DFT results

Formula; Symmetry; System; Functional; Remark; Result
gaseous Me-amd⁺; -; singlet, rearranged, cation of: the neutral radical of the N,N'-dimethylacetamidinato ligand; r2SCAN-D4//ωB97X-D3(BJ); -; electronic energy of the triplet relative to the singlet 0.07 eV
amorphous SiO2 structure of typical density obtained via bond-switching moves; -; one CH4 molecule, guest at the saddle point in one glass model's migration bottleneck, inside a ring with 7 Si and 7 O members, centred 2.23 Å from the nearest atom before gas insertion, tightest contact H to O 1.95 Å; r2SCAN+rVV10; the glass is a bond-switching model; "harmonic wavenumber of the guest with the glass held still (highest mode) 3400 cm-1; harmonic wavenumber of the guest with the glass held still (2nd highest mode) 3290 cm-1; harmonic wavenumber of the guest with the glass held still (3rd highest mode) 3210 cm-1; harmonic wavenumber of the guest with the glass held still (4th highest mode) 3100 cm-1; harmonic wavenumber of the guest with the glass held still (5th highest mode) 1620 cm-1; harmonic wavenumber of the guest with the glass held still (6th highest mode) 1560 cm-1"
O-precovered Ru(0001) (0.25 ML, hcp hollows, 2×2 overlayer); -; reaction Pt(MeCp)Me3 → Pt(MeCp)Me2* + Me* (dissociative adsorption), 1.01 nm² simulation cell; RPBE//r2SCAN+rVV10; not checked against measurements; "adsorption energy before reaction (negative if bound) 0.34 eV; reaction energy (from the separated reactants to the product) 1.26 eV; reaction energy (from the separated reactants to the product, at the best site found) 0.73 eV"
CpH adsorbed on Al/Ni-terminated NiAl(110) precovered with 6.4 Al(CH3) per nm²; -; periodic surface cell of 0.94 square nanometres; r2SCAN+rVV10//rev-vdW-DF2; "the same calculation in rev-vdW-DF2 missed its lab check on clean surfaces; it binds differently on the clean surface"; change in adsorption energy from the clean surface (positive if weaker) 0.65 eV
ordered Hf0.5Zr0.5O2; Pc; Cu hopping between interstitial positions, an ordered alloy, path: the lowest for long-range travel along one line, charge +2; HSE06; "a rival form or path lies close; the supercell may bias an open shell's anisotropy; not checked against measurements"; "lowest principal value of the saddle's elastic dipole less the ground state's orientation average (positive if it expands the crystal) -5.4 eV; middle principal value of the saddle's elastic dipole less the ground state's orientation average (positive if it expands the crystal) -0.1 eV; highest principal value of the saddle's elastic dipole less the ground state's orientation average (positive if it expands the crystal) 13.6 eV"
amorphous In-Zn mixed oxide with a molar In-to-Zn ratio of 1:3; -; "Zn atom (neighbours O at 1.89, 1.96 and 2.01 Å; nearest metal In at 2.86 Å; 2.28 Å from the defect) at an O vacancy (charge +1; the missing O was bonded to 4 Zn; nearest metals Zn at 1.9 Å, Zn at 2.1 Å, Zn at 2.3 Å, Zn at 2.4 Å and Zn at 3.4 Å)"; r2SCAN; "a learned potential made the glass; the structure isn't a minimum in HSE06; it may ionize in a larger cell; this form is never the stable one in HSE06"; "net s spin on the atom (in its PAW sphere) 0.007 electrons; net p spin on the atom (in its PAW sphere) 0.011 electrons; net d spin on the atom (in its PAW sphere) 0.007 electrons"
2H-WSe2; -; P substituting for Se, 2H polytype, at the measured lattice, charge -1, atom: W with 1 P at 2.44 Å and 5 Se at 2.52 to 2.54 Å, 2.4 Å from the defect; r2SCAN; -; "Bader charge of W (ground state) 1.05 e; change in the Bader charge of W (from the perfect crystal) -0.03 e"
C; Fd-3m; complex formed by a substitutional Ge impurity and H at an interstitial site, charge state +1; r2SCAN; such values missed their lab check; "initial-state C 1s binding-energy shift from the perfect crystal (one atom 1.4 Å from the defect's centre) 0.12 eV; initial-state C 1s binding-energy shift from the perfect crystal (one atom 1.6 Å from the defect's centre) 2.19 eV; initial-state C 1s binding-energy shift from the perfect crystal (one atom 1.8 Å from the defect's centre) -0.10 eV; initial-state C 1s binding-energy shift from the perfect crystal (one atom 1.9 Å from the defect's centre) 1.22 eV; initial-state C 1s binding-energy shift from the perfect crystal (one atom 2.0 Å from the defect's centre) 2.02 eV; initial-state C 1s binding-energy shift from the perfect crystal (one atom 2.2 Å from the defect's centre, the 3rd highest in value of 3 sorts there) -0.32 eV"
gaseous TeO3; -; name: tellurium trioxide; ωB97M-V//ωB97X-D3(BJ); -; "O 2p share of the orbital emptied by vertical ionization 97 %; root-mean-square radius of the orbital emptied by vertical ionization 1.2 Å"
low-density a-InGaZnO4 (ρ = 5.53 g/cm³); -; "O atom (bonded to 1 In, 1 Ga and 2 Zn; 2.72 Å from the defect) at interstitial H (charge +1; as a hydroxyl; nearest metals In at 2.6 Å, In at 2.7 Å, Zn at 2.8 Å, Zn at 3.0 Å and In at 3.1 Å)"; r2SCAN; "such values missed their lab check; a learned potential made the glass; the sign means little, as η is near 1"; "quadrupole coupling C_Q of ¹⁷O -1.59 MHz; field-gradient asymmetry η 0.99"
3-layer stack of InSe in AbbA BaaB AbbA stacking; -; sites labeled bottom to top, uppercase for anions and lowercase for cations; optB86b-vdW; not checked against measurements; "lattice constant (fixed at the lone layer's) 4.022 Å; interlayer binding energy (per interface) 18.51 meV/Å²; electrostatic potential step (vacuum above minus below) 0.0 mV; out-of-plane 2D polarization (positive upward) 0.000 pC/m"
single Pt adatom at a close-packed step of Mo(110); -; -; r2SCAN+rVV10; the slab's magnetism may be an artefact; "distance to the nearest Mo atom (at the step's foot) 2.54 Å; Bader charge (at the step's foot) -0.97 e; magnitude of its Hirshfeld spin moment (at the step's foot) 0.00 μB"
Heusler Cu2HfAl; Fm-3m; structure optimized with r2SCAN; r2SCAN + SOC + Boltzmann transport with a constant mean free path; not checked against measurements; "transverse orbital magnetoresistance Δρ/ρ (averaged over three axes, with field times mean free path at 100 T nm) 0.20 %; transverse orbital magnetoresistance Δρ/ρ (averaged over three axes, with field times mean free path at 1000 T nm) 10 %; longitudinal orbital magnetoresistance Δρ/ρ (averaged over three axes, with field times mean free path at 100 T nm) 0.27 %; longitudinal orbital magnetoresistance Δρ/ρ (averaged over three axes, with field times mean free path at 1000 T nm) 13 %"
Al/Sc-terminated L12 Al3Sc(100) with a flat, clean surface; -; minimal surface repeat unit; r2SCAN; -; relaxation of the top interlayer spacing (negative if it contracts) -2.3 %
reaction Cu(P(CH3)3)(acac)* → Cu(P(CH3)3)* + acac* on Al-terminated θ-CuAl2(001); -; acac: acetylacetonate; harmonic transition-state theory on optB88-vdW//rev-vdW-DF2; "the same calculation in rev-vdW-DF2 missed its lab check on barriers; a bond is so stretched that an adsorbate may be little more than its pieces; the barrier may be too low, as DFT didn't follow the whole path"; "log10 of the forward rate constant in s⁻¹ (200 °C) 10.6; log10 of the forward rate constant in s⁻¹ (300 °C) 10.9; log10 of the forward rate constant in s⁻¹ (400 °C) 11.2"
gaseous Zr(NMe2)3⁺; -; singlet, cation of: tris(dimethylamido)zirconium; ωB97X-D3(BJ); -; "Zr-N distance (center to ligand) 1.980 Å; N-Zr-N angle 113 degrees"